DFT results

PbHgSeTe (Pmm2) by SCAN (remark: doubtful: so small a gap may close between the k-points) -> calculated bandgap 0.06 eV
MoReS2Se2, 2D form, under an in-plane biaxial strain of -1.6% by PBE -> avg. NN distance rNN 2.434 Å, thickness between the outermost atoms 3.525 Å, minimum distance from Mo to its nearest neighbors 2.403 Å, distance from Mo to its farthest first-shell neighbor 2.589 Å
Mg2CdZn2O5 (Imm2) by PBEsol -> electron effective mass 0.21 mₑ
NbAlCoNi (Pmmm) by PBEsol (remark: without LO-TO splitting) -> maximum zone-center phonon frequency (no LO-TO splitting) 317 cm^-1